First-principles data

formula; space group; case; functional; remark; result
amorphous oxide with a metal composition of In:Ga:Zn = 3:2:1; -; "H atom (of a hydroxyl; nearest O at 0.975 and 1.93 Å; its O has Ga at 1.97 Å (which has 5 O), In at 2.22 Å (6 O), In at 2.47 Å (6 O)) at interstitial H (charge +1; as a hydroxyl; nearest metals Ga at 2.4 Å, In at 2.6 Å, Ga at 2.7 Å, Ga at 2.7 Å and In at 3.2 Å)"; LAK on r2SCAN geometries; "such values missed their lab check, which had only other elements; a learned potential made the glass"; "quadrupole coupling C_Q of ²H 0.265 MHz; field-gradient asymmetry η 0.09"
the reaction Zr(CH3)2Cp2(g) + Si2H6(g) → ZrSi2(s) + CpH(g) + 7/2 C2H4(g) + H2(g); -; -; optB88-vdW//rev-vdW-DF2; this method missed its lab check, putting depositions too far uphill; "electronic reaction energy 1.11 eV; reaction free energy with each gas at 1 bar (200 °C) -1.07 eV; reaction free energy with each gas at 1 bar (300 °C) -1.54 eV; reaction free energy with each gas at 1 bar (400 °C) -2.01 eV"
bare Pt(111); -; "reaction Br* + H* → HBr (ligand's removal by adsorbed hydrogen; following HBr → Br* + H*), 1.07 nm² cell"; r2SCAN+rVV10; "its electronic state is in doubt; the saddle covers only part of the step; the saddle may be that of another motion"; "H-Br distance at the transition state (a bond that the reaction forms) 3.75 Å; H-Pt distance at the transition state (a bond that the reaction breaks) 1.59 Å; Br-Pt distance at the transition state (a bond that the reaction breaks, shortest of 3) 2.57 Å; Br-Pt distance at the transition state (a bond that the reaction breaks, longest of 3) 2.59 Å; lower bound on the transition state's imaginary frequency 507 cm-1"
one Si atom + pristine 1L-WS2 (1H phase, no substrate); -; at the maximum of the minimum-energy path through the sheet; r2SCAN+rVV10; bonds of the sheet break open; "harmonic wavenumber of the guest with the sheet held still (highest mode) 579 cm-1; harmonic wavenumber of the guest with the sheet held still (2nd highest mode) 431 cm-1; harmonic wavenumber of the guest with the sheet held still (3rd highest mode) 234 cm-1"
bare InP(110) surface; -; neutral Be atom on In's site, 1.47 nm² surface cell; r2SCAN+rVV10; -; "mean length of the Be atom's bonds to the host (in the top atomic layer) 2.15 Å; mean length of the Be atom's bonds to the host (in the second atomic layer) 2.22 Å; mean length of the Be atom's bonds to the host (in the third atomic layer) 2.25 Å; mean length of the Be atom's bonds to the host (in the fourth atomic layer) 2.25 Å; mean length of the Be atom's bonds to the host (in the sixth atomic layer) 2.25 Å"
the gas-phase abstraction Ti(CH3CH(CH3)O)4 + H → Ti(CH3CH(CH2)O)(CH3CH(CH3)O)3 + H2; -; -; ωB97X-D3(BJ); -; "C-H distance (reacting bond in the first reactant) 1.10 Å; C-H Mayer bond order (reacting bond in the first reactant) 0.96; Hirshfeld charge on the Ti in the first reactant 0.60 e; Hirshfeld charge on the C at the reaction site in the first reactant -0.12 e"
the gas-phase dissociative electron attachment e⁻ + ReOF4 → ReF4 + O⁻; -; -; CCSD(T)//ωB97X-D3(BJ); "not checked against measurements; some of this molecule's thresholds have a large triples correction"; thermochemical threshold energy at 0 K 4.89 eV
Si(100)-(2×1), with one OH and one H on each dimer, and every OH on the same side of the row; -; intact adsorbed SiH2, coverage 0.85 per nm²; r2SCAN on r2SCAN+rVV10 geometries; "the surface is metastable, as it has a lower form; at best metastable, as a reacted form is lower"; shift of the vacuum level by the adsorbate (relative to the adsorbate-free surface) 0.53 eV
cluster of 5 antimony atoms on a silanized, (101)-oriented α-cristobalite SiO2 substrate with 2.4 trimethylsilyloxy and 2.4 OH groups per square nanometre; -; unreacted on the surface; rev-vdW-DF2; "the same calculation in r2SCAN+rVV10 missed its lab check; may include a change of the surface itself; an atom lies within the surface; the flat form isn't level"; energy of the heaped or upright form less the flat-lying form -1.18 eV
isolated Cu adatom on Pd(111) at an A step (square microfacet); -; -; RPBE; "the same calculation in r2SCAN+rVV10 missed its lab check on metal adatoms; the slab's magnetism may be an artefact"; adsorption energy at the step's foot, from the free atom (negative if bound) -3.038 eV
Si2N2O; Cmc21; Ni on Si's site, charge -1, spin 3/2, about C1 symmetry, nucleus: N with 2 Si at 1.68 Å and 1 Ni at 1.87 Å, 1.87 Å from the atom with the most spin; HSE06 hybrid DFT; -; net p spin on the atom (in its PAW sphere) 0.127 electrons
surface reaction NH3(ads) + O(ads) → NH2(ads) + OH(ads) on Ru(10-15) bearing 8.9 preadsorbed O per nm²; -; surface cell area 1.35 nm²; harmonic transition-state theory on RPBE//rev-vdW-DF2; "the layer rearranges into a higher form than its reference, and a lower one may exist; the search may have missed a lower arrangement of the layer"; "log10 of the forward rate constant in s⁻¹ (200 °C, per site at unit coverages) 0.8; log10 of the forward rate constant in s⁻¹ (300 °C, per site at unit coverages) 2.9; log10 of the forward rate constant in s⁻¹ (400 °C, per site at unit coverages) 4.4"
BH3* → BH2* + H* on Rh(111) precovered with 11.9 F/nm²; -; surface cell area 1.01 nm²; r2SCAN+rVV10//rev-vdW-DF2; "not checked against measurements; the slab's lower magnetic state isn't used"; reaction energy (each species adsorbed separately) 0.23 eV
isolated ZnO(0001) slab of 6 cation planes built from the P6_3mc wurtzite phase; -; 2×2 cell (36 Å²), adsorbed ion pairs at 3 per cell, Cl⁻ on the positive face, H⁺ on the negative face; LDA on r2SCAN+rVV10 geometries; "not checked against measurements; unsure, as the film's gap is nearly or fully closed in r2SCAN+rVV10; includes the effect of the field from its faces' net charge"; "excess energy per surface area (mean of both faces, relative to the crystal and free HCl at 0 K) 0.320 J/m²; energy relative to the bulk wurtzite (P63mc) phase and free HCl at 0 K 60.1 meV per cation"
amorphous oxide of Ga and Zn in the atomic ratio 5:1; -; "O atom (neighbours Ga at 1.84 Å (which has 4 O), Ga at 1.87 Å (4 O), Ga at 1.97 Å (5 O); 3.14 Å from the defect) at an O vacancy (charge +2; the missing O was bonded to 3 Ga; nearest metals Ga at 1.5 Å, Ga at 2.0 Å, Ga at 2.8 Å, Ga at 3.0 Å and Ga at 3.4 Å)"; LAK with a full core hole on r2SCAN geometries; "such values missed their lab check; a learned potential made the glass"; "shift of the onset of the O K-edge absorption (relative to the same atom without the defect) -0.47 eV; shift of the centroid of the O K-edge absorption (relative to the same atom without the defect) 0.28 eV"
quartz-type germanium dioxide; -; Y_Ge-V_O pair, charge 0, spin 1/2, about C1 symmetry, nucleus: O with 2 Ge at 1.79 to 1.82 Å and 1 Y at 2.62 Å, part of the defect, 1.82 Å from the atom with the most spin; DD-PBE0 on HSE06 geometries; this charge is never the stable one; "isotropic ¹⁷O hyperfine coupling a -59.1 MHz; axial ¹⁷O hyperfine coupling b (A∥ = a + 2b) -21.2 MHz; quadrupole coupling eQVzz/h of ¹⁷O 6.92 MHz; net spin on the atom (in its Voronoi cell) 0.124 electrons"
4H-silicon carbide; P6_3mc, No. 186; N_C-S_C pair, lowest-energy structure taken separately for each charge; r2SCAN meta-GGA; "the pair may not be bound; not checked against measurements"; "lowest principal value of the elastic dipole (positive if it expands the crystal) (charge +2, Fermi level at the valence band top) 5.3 eV; middle principal value of the elastic dipole (positive if it expands the crystal) (charge +2, Fermi level at the valence band top) 13.5 eV; highest principal value of the elastic dipole (positive if it expands the crystal) (charge +2, Fermi level at the valence band top) 15.4 eV"
hafnium carbide; Fm-3m, No. 225; Ir in solid solution, chemical-potential range limited by precipitation of the pure elements or by vacancies forming spontaneously, without other compounds as competing phases; RPBE on r2SCAN geometries; not checked against measurements; "equilibrium activation energy of diffusion as an interstitial, from its most stable site (Hf-rich) 5.90 eV; equilibrium activation energy of diffusion as an interstitial, from its most stable site (C-rich) 7.02 eV"
Ge_3≡Ge• plus F near the Ge(001) interface with nitrided GeO2; -; 0.9 angstroms inside the germanium from interface 2; HSE06 hybrid DFT; "one site in one model; shallow levels aren't counted; a lower structure may be missing"; stable charge across the gap of Ge 0.00 e
S-adsorbed Cu(100) (θ = 3.9 S/nm², initially adsorbate-free surface); -; removal of one surface atom as Cu(g), 1.01 nm² surface cell; r2SCAN+rVV10; "not checked against measurements; an upper bound"; removal energy (at the easiest site found, with any ligands taken from the surface) 4.94 eV
interstitial carbon at the asymmetric 35.4° Σ27 grain boundary (1 -4 1)/(-11 -4 5) in face-centred cubic iridium; -; number 3 of 148 candidate sites, most stable first, ranked by a machine-learned force field, solute areal density 1.06 nm⁻²; DFT (PBEsol); "not checked against measurements; the solute changed the boundary's structure"; segregation energy from its most stable site in bulk Ir (negative if bound) -2.20 eV
a free-standing (001) film of 3 cation layers cut from polar orthorhombic (Pca21) ZrO2; -; polar axis c, bare; r2SCAN+rVV10; "not checked against measurements; includes the effect of the field from its faces' net charge; it may have no barrier to the lower form; only metastable"; "excess energy per surface area (mean of both faces, relative to the crystal) 2.425 J/m²; energy relative to the bulk monoclinic (P21/c) phase 1381.4 meV per cation; energy above the lowest structure found for this film 417 meV per cation"
F⁻-induced Si-N bond cleavage of Si(NH2)2-NH within the Si(NH2)2NH(SiH2NH)3 ring in aqueous solution, modelling silicon nitride; -; 3 additional explicit waters, etchant concentration 1 mol/L, associative mechanism, alternative to the lowest-energy path located; LC-ωPBE-D3(BJ)/SMD//B3LYP-D4; "this method missed its lab check; ωB97M-V's Si-N barriers are far below those from measured etch rates"; Gibbs energy barrier at 25 °C (largest rise from the reactants or any minimum reached first) 92.6 kJ/mol
SiCl3OC(CH3)(CHC(CH3)(O))(ads) → acac(ads) + SiCl3(ads) on ScSi(010) with Sc/Si termination (axes c < a < b); -; acac: acetylacetonate; optB88-vdW//rev-vdW-DF2; "the same calculation in rev-vdW-DF2 missed its lab check; a lower, chelated state may have been missed; the path may rise further; it probably has a faster way to split; only an estimate, as no saddle converged"; activation barrier from the adsorbed reactant 0.06 eV